Computed values

Compound & Case & Functional & Remark & Result \\
\hline
amorphous Si3N4 with areal densities of 4.3 × 10¹⁴ NH2/cm² and 4.3 × 10¹⁴ NH/cm² & Br atom (in Br3Hf; bonded to Hf) of reacted HfBr4 (split into Br3Hf (on N) and Br (on Si)), adsorbed at a surface density of 0.86 × 10¹⁴ per cm² & PBEsol ΔSCF on r²SCAN+rVV10 geometries & not checked against measurements; one small patch, and a learned potential made the glass; the surface is metastable, as it has a lower form; other products may be lower & Br 3d5/2 core-level shift (CLS) from the line of Br bound to Hf in gas-phase HfBr4 -3.49 eV \\
pristine GaN (10-10) facet & Br atom (bonded to Ga of the surface) of reacted HBr (split into Br (on Ga) and H (on N)), adsorbed at a surface density of 1.01 × 10¹⁴ per cm² & PBEsol ΔSCF on r²SCAN+rVV10 geometries & not checked against measurements; other products may be lower & Br 3d5/2 core-level shift (CLS) from the line of Br bound to H in gas-phase HBr -3.60 eV \\
bare Cu(111) & Br atom (in Br2Ge; bonded to Ge, and to 3 Cu of the surface; one of 2 alike) of reacted GeBr4 (split into Br2Ge (on Cu) and 2 × Br (on Cu)), coverage 1.14 per nm² & RPBE ΔSCF on r²SCAN+rVV10 geometries & not checked against measurements; other products may be lower & Br 3d5/2 binding energy plus the adsorbate-free surface's work function minus the 3d5/2 binding energy of Br bonded to Ge in gaseous GeBr4 -2.70 eV \\
Mo(110) with one threefold-site O atom per two top-layer Mo atoms (2×1 periodicity) & Br atom (bonded to Hf, and to 2 Mo of the surface; one of 2 alike) of intact adsorbed HfBr4, adsorbed at a surface density of 0.89 × 10¹⁴ per cm² & PBEsol ΔSCF on r²SCAN+rVV10 geometries & not checked against measurements; partly dissociated, with a bond stretched by over 18% & Br 3d5/2 binding energy plus the adsorbate-free surface's work function minus the 3d5/2 binding energy of Br bonded to Hf in gaseous HfBr4 -2.00 eV \\
pristine RuAl (110) facet & Br atom (bonded to Si; one of 2 alike) of intact adsorbed SiBr4, adsorbed at a surface density of 1.00 × 10¹⁴ per cm² & RPBE ΔSCF on r²SCAN+rVV10 geometries & not checked against measurements; at best metastable, as a reacted form is lower; a charge-transfer final state, so the main line may lie higher & Br 3d5/2 binding energy plus the adsorbate-free surface's work function minus the 3d5/2 binding energy of Br bonded to Si in gaseous SiBr4 -1.57 eV \\
pristine Ru(0001) & Br atom (bonded to Hf, and to Ru of the surface; one of 2 alike) of intact adsorbed HfBr4, adsorbed at a surface density of 0.99 × 10¹⁴ per cm² & RPBE ΔSCF on r²SCAN+rVV10 geometries & not checked against measurements & Br 3d5/2 binding energy plus the adsorbate-free surface's work function minus the 3d5/2 binding energy of Br bonded to Hf in gaseous HfBr4 -1.91 eV \\
pristine InP (110) facet & Br atom (bonded to In of the surface) of reacted HBr (split into Br (on In) and H (on P)), adsorbed at a surface density of 0.68 × 10¹⁴ per cm² & PBEsol ΔSCF on r²SCAN+rVV10 geometries & not checked against measurements; other products may be lower & Br 3d5/2 core-level shift (CLS) from the line of Br bound to H in gas-phase HBr -4.43 eV \\
amorphous Al2O3 with 7.2 OH per nm² & Br atom (bonded to Si; Br-Si 2.40 Å; one of 2 alike) of intact adsorbed SiBr4, coverage 0.90 per nm² & HSE06 ΔSCF on r²SCAN+rVV10 geometries & not checked against measurements; one small patch, and a learned potential made the glass; the surface is metastable, as it has a lower form; at best metastable, as a reacted form is lower & Br 3d5/2 core-level shift (CLS) from the line of Br bound to Si in gas-phase SiBr4 -2.68 eV \\